r²SCAN+rVV10 run on orthorhombic molybdic anhydride, Cu interstitial defect finished: distance from the Cu atom to its nearest neighbour, O (charge +3) = 1.81 Å, distance from the Cu atom to its nearest neighbour, O (charge +2) = 1.89 Å, distance from the Cu atom to its nearest neighbour, O (charge +1) = 1.90 Å, distance from the Cu atom to its nearest neighbour, O (charge 0) = 1.84 Å
PBEsol ΔSCF on r²SCAN+rVV10 geometries run on clean surface of Al2O3 in the amorphous phase, surface Al atom (bonded to 3 O, and to C of the adsorbate; 0.3 Å below the adsorbate-free surface's top heavy atom) beside intact adsorbed CO, surface coverage 0.90 nm⁻² (remark: one small patch, and a learned potential made the glass; its calibration, in a metal, may not carry over) finished: core-level Al 2p3/2 binding energy (from the vacuum level of the adsorbate-free surface, calibrated to one measured line) = 79.59 eV
r²SCAN+rVV10 run on (0001) surface of β-Si3N4 bearing 6.0 NH2 and 6.0 NH per square nanometer, band of the antisymmetric Mo-F stretch of F bonded to Mo (2 modes per cell) at the reacting site after the step N-MoF5* + N2H4 → N-MoF4(NHNH2)* + HF (earlier: MoF6 binds at N-H and loses F as HF; one surface proton had also moved), 1.5 nm² surface cell (remark: the product may have lower forms; less sure, as it couples to atoms that were held) finished: share of the named motion in the band = 76 %
G0W0@ωB97X-D3(BJ)//ωB97X-D3(BJ) run on gaseous Fe(CO)4, name: tetracarbonyliron (remark: not checked against measurements; a ground state's spin is unsure) finished: binding energy of occupied level 1 (counted from the highest, with levels of like energy grouped) = 8.0 eV, binding energy of occupied level 2 (counted from the highest, with levels of like energy grouped) = 8.0 eV, binding energy of occupied level 3 (counted from the highest, with levels of like energy grouped) = 8.1 eV, binding energy of occupied level 4 (counted from the highest, with levels of like energy grouped) = 8.3 eV, binding energy of occupied level 5 (counted from the highest, with levels of like energy grouped) = 9.0 eV, binding energy of occupied level 6 (counted from the highest, with levels of like energy grouped) = 9.2 eV
LAK ΔSCF on r²SCAN geometries run on amorphous InGaZnO4 (cooled at 3 K/ps), nearest metal to an H on metal at interstitial H (charge -1) (remark: not checked against measurements; a learned potential made the glass; without the cell's charged background, about 0.2 eV higher per unit of positive charge; some sites include a lasting rearrangement of the glass; most sites probably have a lower form) finished: core-level Zn 2p binding-energy shift (relative to its element's mean in the defect-free film, mean over the 6 sites where it's bonded to 4 O and 1 H) = -0.04 eV
r²SCAN ΔSCF run on disilicon dinitride oxide [Cmc21], C on the N site complexed with C on the N site, charge +2, atom: C with 1 C at 1.42 Å and 3 Si at 1.88 to 1.94 Å, part of the defect (remark: such values missed their lab check; less sure, as charge may have moved towards the hole) finished: core-level C 1s binding-energy shift (relative to C on N's site at charge -1) = 5.35 eV, final-state (screening) part of the C 1s shift (relative to C on N's site at charge -1) = -0.34 eV
PBEsol ΔSCF on r²SCAN+rVV10 geometries run on 4H-SiC (11-20), clean, O atom (in C5H7O2; bonded to C, and to Si of the surface; one of 2 alike) of reacted acetylacetone (enol) (split into C5H7O2 (on C and Si) and H (on C)), surface coverage 0.93 nm⁻² (remark: not checked against measurements; other products may be lower) finished: core-level O 1s binding-energy shift (relative to O bonded to C in gaseous Hacac) = -0.45 eV
r²SCAN run on amorphous 1:1:2 indium-gallium-zinc oxide, O atom (bonded to 1 Ga and 2 Zn; 2.93 Å from the defect) at an O vacancy (charge 0; the missing O was bonded to 2 In, 1 Ga and 1 Zn; nearest metals Ga at 1.6 Å, In at 1.9 Å, Zn at 2.3 Å, In at 2.7 Å and Ga at 3.0 Å) (remark: such values missed their lab check; a learned potential made the glass; includes a lasting rearrangement of the glass) finished: quadrupole coupling C_Q of ¹⁷O = 4.72 MHz, field-gradient asymmetry η = 0.58
PBE0-D3(BJ)//ωB97X-D3(BJ) run on RhF5···GeH3F product complex formed by gas-phase abstraction from RhF6 by GeH3, triplet multiplicity (remark: not checked against measurements) finished: enthalpy at 298 K relative to the separated reactants = -444.3 kJ/mol
finite-field PBEsol run on dehydrated a-SiO2 with 1.4 free OH groups per nm² and strained, exposed Si atoms, those unreacted O-H bonds that were held in place (1 per cell) around the step O-H* + HfCl4 → O-HfCl3* + HCl, 1.5 nm² surface cell (remark: not checked against measurements; one small patch, and a learned potential made the glass; each bond is taken as a local mode) finished: summed infrared intensity of their stretches (before the step, field normal to the surface) = 0.0 km/mol
DD-PBE0 on HSE06 geometries run on monoclinic hafnium(IV) oxide [P21/c], Sn on the Hf site complexed with W on the Hf site, charge -2, spin 1, about C1 symmetry, nucleus: Sn with 4 O at 2.16 to 2.47 Å, part of the defect, 3.25 Å from the atom with the most spin finished: net spin on the atom (in its Voronoi cell) = 0.003 electrons
r²SCAN+rVV10//rev-vdW-DF2 run on Br transfer from adsorbed SiBr3CH3 to the Si/Ti-terminated C54-TiSi2(131) surface (unit cell with a < b < c) to give SiBr2CH3* and Br* (remark: not checked against measurements) finished: reaction energy (each species adsorbed separately) = -2.31 eV
r²SCAN run on N on O's site near the interface of amorphous Al2O3 on amorphous InGa3Zn2O8, 2.5 Å into the amorphous InGa3Zn2O8 from interface 1, at a site bonded to 2 Ga + 2 Zn, Fermi level at the VBM of amorphous InGa3Zn2O8, against N2 molecules and O2 molecules (remark: one site in one model; includes a wider rearrangement of the stack; not checked against measurements) finished: formation energy (charge +1) = 3.73 eV
r²SCAN with HSE06 band edges run on ferroelectric LiTaO3 [R3c], Se on O's site finished: zero phonon line (hole capture at charge 0) = 2.77 eV, relaxation energy (hole capture at charge 0) = 1.04 eV, mean phonon energy (hole capture at charge 0) = 55 meV, lower bound on the Huang Rhys factor (hole capture at charge 0) = 18.9, classical barrier to nonradiative capture (hole capture at charge 0) = 0.71 eV, emission width at 300 K (hole capture at charge 0) = 0.64 eV
rev-vdW-DF2 run on reaction Sc(Me-amd)Cp2* → Sc(CH3NC(CH3)NCH2)Cp2* + H* on Al/Sc-terminated Al3Sc(111) precovered with 2.0 (Cp) per nm², 2.03 nm² cell, Me-amd: N,N'-dimethylacetamidinate finished: C-H distance in the transition state (breaking bond) = 1.99 Å, magnitude of the transition state's imaginary frequency (rigid slab) = 254 cm-1, net Bader charge on the adsorbate in the transition state = -0.48 e, zero-point correction to the forward barrier = -0.18 eV
r²SCAN+rVV10 on rescaled rev-vdW-DF2 geometries run on In substituting for one Co atom at a depth of 3.8 Å in Co/Si-terminated CoSi2(110) (remark: the same calculation in rev-vdW-DF2 missed its lab check on pure metals) finished: substitution energy (In taken from gaseous InH3 minus 3/2 H2, Co returned to ferromagnetic solid Co) = 1.76 eV
HISS run on interstitial H near the interface of ZrO2/SiO2 on Si(001), 0.4 Å into the amorphous ZrO2 from interface 2, the first interface of SiO2 with ZrO2, bonded to 1 O at charge +1, bonded to 2 Zr at charge -1, Fermi level at the VBM of Si, against H2 molecules (remark: one site in one model; its depth differs with its charge; not checked against measurements) finished: formation energy (charge -1) = 0.94 eV
LAK ΔSCF on r²SCAN geometries run on a-GaZnO (Ga:Zn = 1:2), Zn atom (with a share of the trapped electrons; neighbours O at 2.02, 2.07 and 2.17 Å; nearest metal Zn at 2.40 Å; 3.74 Å from the defect) at interstitial H (charge -1; as a hydroxyl; nearest metals Ga at 2.4 Å, Ga at 2.5 Å, Zn at 2.8 Å, Ga at 2.8 Å and Zn at 3.3 Å) (remark: not checked against measurements; a learned potential made the glass; it may ionize in a larger cell; metals trap two of the electrons, and in HSE06 such forms are almost never as stable as charge +1; includes a lasting rearrangement of the glass; without the cell's charged background, about 0.2 eV higher per unit of positive charge) finished: core-level Zn 2p binding-energy shift (relative to its element's mean in the defect-free film) = -0.55 eV
CCSD(T)//ωB97X-D3(BJ) run on gas-phase dissociative ionization e⁻ + Sc(OH)(OEt)2 → Sc(OH)(OEt)⁺ + OEt + 2 e⁻ (remark: not checked against measurements; a structure keeps a stray imaginary mode) finished: thermochemical threshold energy at 0 K = 10.89 eV
BEEF-vdW + harmonic transition-state theory on rescaled rev-vdW-DF2 geometries and vibrations run on out-diffusion of N at the ferromagnetically ordered Co(0001) surface, weakest-bound N_ads of 2 per cell (4.2 atoms nm⁻²), starting 2.15–4.3 Å below the surface and ending in the first 2.15 Å below it, both at minimum-energy sites, coadsorbates staying on the surface (remark: not checked against measurements) finished: log10 of the rate constant in s⁻¹ (200 °C) = -1.5, log10 of the rate constant in s⁻¹ (300 °C) = 1.0, log10 of the rate constant in s⁻¹ (400 °C) = 2.8
rev-vdW-DF2 run on reaction Ru(acac)2(CO)* → Ru(acac)(CO)* + acac* on Ru(10-15), acac: acetylacetonate (remark: this method missed its lab check; the barrier may be too low, as DFT didn't follow the whole path) finished: activation barrier from the adsorbed reactant = 0.33 eV
r²SCAN+rVV10 run on amorphous As2Se3, reaction Se-Se + HF → Se-F + H-Se of one molecule with one Se-Se bond, at one 2.37 Å bond picked as typical, with the attacked Se bonded to 1 Se and 1 As, and the leaving Se to 1 Se and 1 As at an angle of 90° to the bond, at the transition state (remark: a learned potential made the glass; other bonds change too) finished: Bader charge of the attacked Se = 0.13 e, Bader charge of the leaving Se = -0.34 e, Bader charge of the molecule's F = -0.68 e, Bader charge of the transferred H = 0.27 e
r²SCAN with a full core hole run on a-GaZnO (Ga:Zn = 1:1), O atom (neighbours Zn at 1.98 Å (which has 4 O), Zn at 1.98 Å (4 O), Zn at 2.01 Å (4 O), Zn at 2.03 Å (4 O); 2.69 Å from the defect) at an O vacancy (charge +2; the missing O was bonded to 1 Ga and 2 Zn; nearest metals Zn at 1.9 Å, Ga at 2.4 Å, Zn at 2.4 Å, Ga at 2.7 Å and Zn at 2.8 Å), spectrum broadened by 1 eV, photon energies calibrated using the experimental ZnO peak (remark: such values missed their lab check; a learned potential made the glass) finished: onset of the O K-edge absorption (where the cross-section reaches 0.25 Mb) = 532.11 eV, centroid of the O K-edge absorption (over 528 to 548 eV) = 538.51 eV, peak energy of the O K-edge absorption (1st of 3 peaks) = 533.9 eV, peak energy of the O K-edge absorption (2nd of 3 peaks) = 538.9 eV, peak energy of the O K-edge absorption (3rd of 3 peaks) = 543.6 eV
PBEsol with a finer k-mesh on r²SCAN+rVV10 geometries run on ferroelectric Pca2_1 Hf0.5Zr0.5O2(001) film sandwiched between Ti-terminated TiB2(0001) electrodes under short-circuit conditions, 8 cation layers, ordered cation arrangement, AlB2-type TiB2 pseudomorphic to the film, single ferroelectric domain, abrupt junctions, P relative to centrosymmetric cubic fluorite (remark: the same calculation in HSE06 missed its lab check; a band edge is near the Fermi level in r2SCAN+rVV10, so carriers may spill into the film; electrons in the film probably pin an interface's barrier) finished: electron barrier (interface that the polarization points toward) = 0.15 eV